InGaAsN [#24]; PET-OMAD-S (machine-learned potential); bulk elastic modulus 94 GPa
CoPdGeSi [P21]; MACE-MPA-0 (machine-learned potential); bulk elastic modulus 113 GPa
Ga4TeSe2S [#10]; PET-OMat-S+D3(BJ) (machine-learned potential); bulk elastic modulus 30 GPa
Zn3SeTe2 [#44]; PBEsol; bulk elastic modulus 55 GPa
AgPd3 [Pm-3m]; PBE; bulk elastic modulus 143 GPa
Sn2GeCSi8 [#8]; PET-OMat-S (machine-learned potential); bulk elastic modulus 68 GPa
Sn3CSi12 [P3m1]; MACE-MPA-0 (machine-learned potential); bulk elastic modulus 68 GPa
Na2Sb2Te3Se [Pm]; PBEsol; bulk elastic modulus 33 GPa
Sc3In3Ga2BAl3N12 [#143]; PET-OMat-S (machine-learned potential); bulk elastic modulus 153 GPa
olivine lithium iron arsenate; CHGNet 0.3.0 (machine-learned potential) (remark: not the ground state); bulk elastic modulus 59 GPa
K2O6BrCl [#160]; LDA; bulk elastic modulus 29 GPa
Sc4In2YGaN8 [#71]; PET-OMAD-S+D3(BJ) (machine-learned potential); bulk elastic modulus 196 GPa